{"compound": "elementary step SiH4* → SiH3* + H* on TaSi2(10-12) (Si termination) with N(CH3)2 pre-adsorbed at 3.9 per nm²", "system": "slab cell with a surface area of 1.53 nm²", "method": "rev-vdW-DF2", "remark": "the layer rearranges into a higher form than its reference, and a lower one may exist", "Si-H distance in the transition state (breaking bond) [Å]": 2.09, "magnitude of the transition state's imaginary frequency (rigid slab) [cm-1]": 487, "net Bader charge on the adsorbate in the transition state [e]": -0.67, "zero-point correction to the forward barrier [eV]": -0.06}
{"compound": "the reaction SiH3Cl* → SiH2Cl* + H* on Ni/Si-terminated NiSi(111) precovered with 1.9 Me-amd per nm²", "system": "1.54 nm² cell, Me-amd: N,N'-dimethylacetamidinate", "method": "rev-vdW-DF2", "remark": "the layer rearranges into a higher form than its reference, and a lower one may exist; the search may have missed a lower arrangement of the layer; the barrier may be too low, as DFT didn't follow the whole path; getting through the layer probably has a higher barrier", "Si-H distance in the transition state (breaking bond) [Å]": 2.12, "magnitude of the transition state's imaginary frequency (rigid slab) [cm-1]": 291, "net Bader charge on the adsorbate in the transition state [e]": -0.32, "zero-point correction to the forward barrier [eV]": -0.07}
{"compound": "Si2H6* ⟶ SiH3SiH2* + H* on a 5.1 nm⁻² F-precovered, Si-terminated PtSi(011) surface (b < a < c)", "system": "slab cell with a surface area of 1.58 nm²", "method": "rev-vdW-DF2", "Si-H distance in the transition state (breaking bond) [Å]": 1.95, "magnitude of the transition state's imaginary frequency (rigid slab) [cm-1]": 221, "net Bader charge on the adsorbate in the transition state [e]": 0.39, "zero-point correction to the forward barrier [eV]": -0.03}
{"compound": "Si3H8* → SiH3SiHSiH3* + H* on Si/Ti-terminated Ti5Si3(0001)", "method": "rev-vdW-DF2", "remark": "the program warned about an electronic state; it probably has a faster way to split", "Si-H distance in the transition state (breaking bond) [Å]": 2.44, "magnitude of the transition state's imaginary frequency (rigid slab) [cm-1]": 362, "net Bader charge on the adsorbate in the transition state [e]": -1.04, "zero-point correction to the forward barrier [eV]": -0.06}
{"compound": "the reaction SiHCl* → SiCl* + H* on Si/Ti-terminated C54-TiSi2(131) (axes a < b < c)", "method": "rev-vdW-DF2", "remark": "further bonds break past the saddle", "Si-H distance in the transition state (breaking bond) [Å]": 2.22, "magnitude of the transition state's imaginary frequency (rigid slab) [cm-1]": 518, "net Bader charge on the adsorbate in the transition state [e]": -0.76, "zero-point correction to the forward barrier [eV]": -0.06}
{"compound": "bond scission SiH2I2* → SiHI2* + H* on the δ-Ni2Si(100) slab (b < a < c) terminated in Ni and precovered with 22.9 Ni per nm²", "system": "slab cell with a surface area of 1.05 nm²", "method": "rev-vdW-DF2", "remark": "the saddle is mainly another motion than the bond's breaking; further bonds break past the saddle", "Si-H distance in the transition state (breaking bond) [Å]": 1.52, "magnitude of the transition state's imaginary frequency (rigid slab) [cm-1]": 77, "net Bader charge on the adsorbate in the transition state [e]": 0.12, "zero-point correction to the forward barrier [eV]": -0.05}
{"compound": "SiH4* + I* → SiH3* + HI* step on Si-terminated Mo3Si(110) bearing an I precoverage of 5.9 atoms per nm²", "system": "slab cell with a surface area of 1.35 nm²", "method": "rev-vdW-DF2", "Si-H distance in the transition state (breaking bond) [Å]": 2.20, "H-I distance in the transition state (forming bond) [Å]": 1.80, "magnitude of the transition state's imaginary frequency (rigid slab) [cm-1]": 124, "net Bader charge on the adsorbate in the transition state [e]": -0.08, "zero-point correction to the forward barrier [eV]": -0.08}